DFT-PBE predicts that β-Ge3N4 (+1.6% [0001] uniaxial strain) has a directional harmonic mean hole mass ⟨1/mh*⟩⁻¹ of 1.725 m₀, a strain energy Es of 3.386 meV per atom and a σ (uniaxial, tension positive) of 5.410 GPa. DFT (LDA) gives SrAl2ZrO6 (I-42m) (at 5 GPa) a directional harmonic mean hole mass ⟨1/mh*⟩⁻¹ of 0.968 m₀. DFT-r2SCAN predicts that γ-Si3N4 (Fd-3m) (at 6 GPa) (remark: doubtful) has a directional harmonic mean hole mass ⟨1/mh*⟩⁻¹ of 0.770 m₀. DFT-PBEsol gives Cs2PdI2F4 (C2/m, #12) (+0.5% [010] uniaxial strain) a directional harmonic mean hole mass ⟨1/mh*⟩⁻¹ of 0.251 m₀. r2SCAN+D3(BJ) predicts that SnGe2SiO8 (C2/m, #12) ((001) plane strained biaxially by +3%, remaining dimensions unchanged) has a directional harmonic mean hole mass ⟨1/mh*⟩⁻¹ of 1.472 m₀. DFT-r2SCAN gives cubic PbTiO3 (Pm-3m, #221) a directional harmonic mean hole mass ⟨1/mh*⟩⁻¹ of 0.449 m₀. DFT-PBEsol predicts that paraelectric LiNbO3 (+3% uniaxial deformation along [1-100], cell otherwise fixed) (remark: doubtful) has a directional harmonic mean hole mass ⟨1/mh*⟩⁻¹ of 1.810 m₀. PBE+D3 gives Sn3SiC4 (P-43m) (+1.6% biaxial strain in the (001) plane, other dimensions held) a directional harmonic mean hole mass ⟨1/mh*⟩⁻¹ of 0.513 m₀, a strain energy Es of 7.475 meV per atom and a mean in-plane stress (negative in compression) of 4.898 GPa. GLLB-SC gives Cs2LiVS4 (Fddd) (-1.2% uniaxial strain along [010]) a directional harmonic mean hole mass ⟨1/mh*⟩⁻¹ of 2.534 m₀. r2SCAN+rVV10 predicts that TiSiC2 (P3m1) (remark: doubtful) has a directional harmonic mean hole mass ⟨1/mh*⟩⁻¹ of 1.040 m₀. PBE+D3(BJ) predicts that W3MoSe8 (Pmm2, #25) (+3.6% uniaxial deformation along [010], cell otherwise fixed) has a directional harmonic mean hole mass ⟨1/mh*⟩⁻¹ of 1.006 m₀, a strain energy Es of 4.278 meV per atom and a σ (uniaxial, tension positive) of 1.706 GPa. mBJ gives ScInAlN3 (P3m1, #156) ((10-10) biaxial strain, ε = -2.25%) a directional harmonic mean hole mass ⟨1/mh*⟩⁻¹ of 0.772 m₀. DFT-PBEsol predicts that Al2TaNbO8 (Cm, #8) ((001) plane strained biaxially by +3.6%, remaining dimensions unchanged) (remark: doubtful) has a directional harmonic mean hole mass ⟨1/mh*⟩⁻¹ of 3.633 m₀. DFT-PBE predicts that NaLiTaNbO6 (R3, #146) (remark: doubtful: the k-points may have missed a band edge, or a crossing of bands) has a directional harmonic mean hole mass ⟨1/mh*⟩⁻¹ of 2.708 m₀. DFT-PBE predicts that B3Al5N8 (Pm) has a directional harmonic mean hole mass ⟨1/mh*⟩⁻¹ of 0.939 m₀. r2SCAN+rVV10 gives Ba3Mn2O8 (R-3m, #166) (remark: doubtful) a directional harmonic mean hole mass ⟨1/mh*⟩⁻¹ of 4.080 m₀. PBE+D3(BJ) predicts that InGaS2 (P-6m2) has a directional harmonic mean hole mass ⟨1/mh*⟩⁻¹ of 0.350 m₀, a G_Hill of 18.49 GPa, an aggregate Young's modulus Y (VRH) of 46.67 GPa, an elastic stiffness constant C11 of 89.09 GPa and an elastic stiffness constant C12 of 27.22 GPa. WC gives Mg3Pb3S4Se2 (Cm, #8) a directional harmonic mean hole mass ⟨1/mh*⟩⁻¹ of 0.495 m₀. DFT (LDA) predicts that InGa5P3As3 (P3m1, #156) (pressure: 3 GPa) has a directional harmonic mean hole mass ⟨1/mh*⟩⁻¹ of 0.105 m₀. DFT (LDA) gives Al3As2Sb (Imm2) (+1.12% shear strain between [100] and [001]) (remark: doubtful) a directional harmonic mean hole mass ⟨1/mh*⟩⁻¹ of 0.197 m₀. WC gives Ga6AlP4As3 (R3m, #160) a directional harmonic mean hole mass ⟨1/mh*⟩⁻¹ of 0.178 m₀. DFT-PBEsol gives In4GaAlN6 (Cm, #8) (-3.6% uniaxial deformation along [100], cell otherwise fixed) a directional harmonic mean hole mass ⟨1/mh*⟩⁻¹ of 0.247 m₀, a strain energy Es of 15.42 meV per atom and a σ (uniaxial, tension positive) of -9.607 GPa. DFT-PBE predicts that Lu3NbO7 (Cmcm, #63) has a directional harmonic mean hole mass ⟨1/mh*⟩⁻¹ of 2.144 m₀. r2SCAN+rVV10 gives WMo3Te8 (P-6m2) (remark: doubtful) a directional harmonic mean hole mass ⟨1/mh*⟩⁻¹ of 1.467 m₀. DFT (LDA) gives Cd3Zn3S5Se (P3m1, #156) a directional harmonic mean hole mass ⟨1/mh*⟩⁻¹ of 0.315 m₀. DFT-PBEsol predicts that Mg3Zn4S3Se4 (Imm2) (-4.5% biaxial strain in the (001) plane, other dimensions held) has a directional harmonic mean hole mass ⟨1/mh*⟩⁻¹ of 0.462 m₀, a strain energy Es of 42.91 meV per atom and a mean in-plane stress (negative in compression) of -7.325 GPa. DFT (LDA) gives spinel MgGa2O4 (Fd-3m) (remark: doubtful) a directional harmonic mean hole mass ⟨1/mh*⟩⁻¹ of 1.435 m₀. revPBE gives Pb6Se5Te (P-6m2) a directional harmonic mean hole mass ⟨1/mh*⟩⁻¹ of 0.297 m₀. DFT (LDA) predicts that LaAlNb2O8 (C2, #5) has a directional harmonic mean hole mass ⟨1/mh*⟩⁻¹ of 1.536 m₀. DFT (LDA) predicts that ZrSiC2 (P3m1, #156) has a directional harmonic mean hole mass ⟨1/mh*⟩⁻¹ of 0.659 m₀. LDA (VWN) predicts that Al3PAs2 (I-4m2, #119) has a directional harmonic mean hole mass ⟨1/mh*⟩⁻¹ of 0.252 m₀. rSCAN gives In4P3As (Cm, #8) ((001) biaxial strain, ε = +1.5%) a directional harmonic mean hole mass ⟨1/mh*⟩⁻¹ of 0.140 m₀, a strain energy Es of 3.753 meV per atom and a mean in-plane stress (negative in compression) of 1.604 GPa.